Simulation summary

| formula | space group | method | remark | effective mass of electrons [m_0] |
|---|---|---|---|---|
| BaSrLaNbO6 | Cm, #8 | mBJ | doubtful | 1.50 |